First-principles data

[PET-MAD, on structures that it relaxed and DFT didn't] PdAu in R-3m, (01-12) surface (remark: on (01−12), C next to Pd, H to Au and Pd): energy of CH4's fragments side by side by a learned potential, which relaxed the structures = 0.26 eV
[PET-MAD, on structures that it relaxed and DFT didn't] CrCoPt2 in P4/mmm, (111) surface (remark: on (111), C next to Cr, H to Co, Cr and Pt): energy of CH4's fragments side by side by a learned potential, which relaxed the structures = -0.25 eV
[PET-MAD, on structures that it relaxed and DFT didn't] (131) orthorhombic Pt4AuZn surface in Cmmm, No. 65 (remark: on (131), nearest to Pt): energy of CH4's fragments side by side by a learned potential, which relaxed the structures = -0.07 eV